Simulation summary

DFT-r2SCAN predicts that Sc4FeIn [C2/c, monoclinic] has an In 5p orbital occupancy per atom of 3.0 and an occupied In 5p band center relative to the Fermi level of -1.82 eV.

DFT-r2SCAN gives Ca2Ni4RuGe3 [P-4m2] a ρλ along the worst axis of 77.7 ×10⁻¹⁶ Ω m².

DFT-r2SCAN gives Sc8NiGa2 [C2/m, monoclinic] an average Sc Bader charge of 1.05 e, an average Ni Bader charge of -3.12 e and an average Ga Bader charge of -2.64 e.

r2SCAN+rVV10 gives C8H7CuIN3 [P-1, triclinic] a calculated SOC-corrected minimum direct gap of 1.57 eV.